Calculated properties

When Na₂ScCrS₄ in P2/m is calculated with r2SCAN, the effective mass of holes in the a direction is 0.80 m₀, the hole effective mass along [010] is 1.1 m₀ and the effective mass of holes along c* is 7.9 m₀.
We ran r2SCAN on Eu₂O₂Br in C2/m and found that its electronic density of states at the Fermi level N(E_F) is 1.44 per eV per atom.
When CaIn in I4/mmm is calculated with r2SCAN, the reflectance at 450 nm is 56 %, the reflectance at 550 nm is 58 %, the reflectance at 633 nm is 62 % and the reflectance at 650 nm is 62 %.
When V₆MoRu in Amm2 is calculated with r2SCAN, the unsigned quadrupole coupling constant (QCC) of Ru is 19.7 MHz and the frequency of the uppermost Ru NQR line is 5.38 MHz.
We ran r²SCAN+U on Co₃Nb(PO₄)₄ in Pm and found that its maximum spin moment within an atomic sphere is 2.97 μB.
We ran r2SCAN on ZrTiAsP in P6₃mc (remark: metallic, and in good metals electrons carry most of the heat) and found that its B/G ratio is 1.56, its longitudinal speed of sound is 6.63 km/s, its v_t is 3.90 km/s, its average sound speed v_avg is 4.33 km/s, its Debye temperature (Θ_D) is 493 K and its minimum phonon thermal conductivity is 1.2 W/m·K.
We ran r²SCAN+U+rVV10 on InVI₄ in C2/m and found that its 5s orbital population per In atom (occupied states) is 1.5, its E_F-referenced center of mass of the occupied In 5s partial DOS is -4.45 eV, its 5p orbital population per In atom (occupied states) is 1.4, its 3d orbital population per V atom (occupied states) is 3.7, its E_F-referenced center of mass of the occupied V 3d partial DOS is -1.97 eV and its 5p orbital population per I atom (occupied states) is 5.3.
We ran r²SCAN+rVV10 on CrPSe₃ in P1̄ and found that its 3d orbital population per Cr atom (occupied states) is 4.8, its occupied Cr 3d band center relative to the valence band maximum is -2.72 eV, its 3p orbital population per P atom (occupied states) is 3.0, its 4p orbital population per Se atom (occupied states) is 4.4 and its occupied Se 4p band center relative to the valence band maximum is -3.65 eV.
When Sr₃Pt₂Au₂Ge₄ in Immm is calculated with r2SCAN, the orbital-resolved DOS at E_F for Sr 4d (eV⁻¹ per Sr atom) is 0.48, the orbital-resolved DOS at E_F for Pt 5d (eV⁻¹ per Pt atom) is 0.40, the orbital-resolved DOS at E_F for Au 5d (eV⁻¹ per Au atom) is 0.076, the orbital-resolved DOS at E_F for Ge 4s (eV⁻¹ per Ge atom) is 0.033 and the orbital-resolved DOS at E_F for Ge 4p (eV⁻¹ per Ge atom) is 0.50.
We ran r2SCAN on YNiAl4 in Cmcm and found that its unscreened plasma energy of the conduction electrons is 4.34 eV, its lowest of the three principal unscreened plasma energies is 2.91 eV, its lowest plasmon excitation energy is 15.64 eV, its solar absorptance of an opaque sample is 39 %, its luminous transmittance T_lum for a 10 nm thin film is 18 % and its energy width ΔE of the hyperbolic window is 0.00 eV.
We ran r2SCAN on V₂NiRh in I4/mmm and found that its electronic density of states at the Fermi level N(E_F) is 0.91 per eV per atom.
When Ba₃Sb₂O₇ in I4/mmm is calculated with r2SCAN, the electronic density of states at the Fermi level N(E_F) is 0.14 per eV per atom.
We ran HSE06 on C₂₂H₁₉CuN₃O₅S in P1 and found that its calculated minimum direct band gap is 3.27 eV.
We ran r²SCAN+U on SrFe(SeO₄)₂ in P1̄ and found that its cell volume per atom is 13.0 Å3/atom.
When CaEu(OH)₂Br₂ in P3m1 is calculated with r²SCAN shifted to the HSE06 gap, the ordinary refractive index at 589 nm is 1.84 and the n (E ∥ c, λ = 589 nm) is 1.81.
We ran r2SCAN on Zr₆Rh₅Pt in Immm and found that its nearest-neighbour bond length d(Zr–Rh) is 2.70 Å and its nearest-neighbour bond length d(Zr–Pt) is 2.83 Å.
When WTe₂ in P6̄m2 is calculated with r²SCAN+rVV10, the in-plane (ab) hole effective mass is 0.73 m₀ and the hole effective mass along [001] is 15 m₀.
When YCrAs₃ in Pmc2₁ is calculated with r2SCAN, the maximum spin moment within an atomic sphere is 2.63 μB and the energy of the lowest competing magnetic order relative to the lowest altermagnetic order is -40 meV per magnetic atom.
When CaMgCdCl6 in P-31c is calculated with HSE06, the calculated minimum direct band gap is 5.82 eV and the calculated E_g (with SOC) is 5.81 eV.
When LaYPd₄Al₂ in P6̄m2 is calculated with r2SCAN, the Im ε_inter at ħω = 0.5 eV is 97, the Im ε_inter at ħω = 0.75 eV is 41, the Im ε_inter at ħω = 1 eV is 26, the Im ε_inter at ħω = 1.25 eV is 14, the Im ε_inter at ħω = 1.5 eV is 11 and the Im ε_inter at ħω = 2 eV is 6.8.
When MnFe₂Zn₆ in C2/m is calculated with r²SCAN+SOC, the total spin magnetisation (μ₀M_spin) is 0.83 T.
We ran r²SCAN+rVV10 shifted to the HSE06 gap on CsFeS₂ in Immm and found that its refractive index for 589 nm light polarised parallel to the a-axis is 2.63, its b-axis refractive index at 589 nm is 2.32 and its n (E ∥ c, λ = 589 nm) is 2.24.
When Sc4Mo2C3S3 in C2/c is calculated with HSE06, the calculated electronic band gap is 0.00 eV.
We ran r2SCAN on MgHgO2 in R-3m and found that its in-plane (ab) hole effective mass is 2.8 m₀ and its hole effective mass along [001] is 1.4 m₀.